Pb2ZnN2 in I4/mmm
functional: GGA-PBEsol
remark: doubtful
shortest Pb–X distance (X in the first shell): 2.292 Å
d_max from Pb to its first coordination shell: 2.292 Å

KAlHf2O6 in #225
functional: GGA-PBE
density ρ: 6.135 g/cm3
mean distance to the closest neighbouring atom: 2.234 Å
lattice parameter a: 8.252 Å
⟨dNN⟩ (Al site, 12-fold coordination): 2.918 Å

Mn2SeSO8 in #38, -1% isotropic strain within the (001) plane
functional: GGA-PBE
remark: doubtful
me*: 1.33 m0

Ni7ZnO8 in #38
functional: PBE+U
heat of formation: -1.16 eV atom⁻¹

Bi2Te in #129
functional: MACE-MPA-0 (machine-learned potential)
remark: doubtful: it includes the strain energy of another functional's geometry
heat of formation: 0.08 eV atom⁻¹

PbZnSSe in #156, same cell size and shape as PbCdSSe
functional: GGA-PBEsol
remark: doubtful
me*: 0.27 m0

SiS2 in Pa-3
functional: r²SCAN+D3(BJ)
remark: doubtful: it includes the strain energy of another functional's geometry
ΔE (vs. Ibam phase): 504.6 meV atom⁻¹

Cd2Hg5S7 in #160
functional: PET-MAD-S 1.6 (machine-learned potential)
G_Hill: 11.97 GPa
Young's modulus E in the Hill approximation: 33.49 GPa
C11: 77.54 GPa
C12: 48.13 GPa
C13: 41.97 GPa
C33: 81.23 GPa

CoNbS4, free-standing 2D crystal, uniaxial strain of +1.5% parallel to the shortest primitive vector
functional: GGA-PBE
E_strain: 1.779 meV atom⁻¹
in-plane uniaxial stress (+ tensile, − compressive): 1.391 N/m

ordered Sn0.2Ge0.2Si0.6 in #160, biaxially strained by +2% in the (0001) plane, cell otherwise fixed
functional: GGA-PBEsol
mean distance to the closest neighbouring atom: 2.435 Å
shortest Sn–X distance (X in the first shell): 2.555 Å
d_max from Sn to its first coordination shell: 2.661 Å

Ga2Al2N3As in P3m1, on the lattice of Ga2Al2N3P
functional: GGA-PBEsol
DOS within ~0.2 eV of EF: 0.159 states/eV per atom

NbTi3Si8 in Pmm2
functional: GGA-PBEsol
d_max from Si to its first coordination shell: 3.090 Å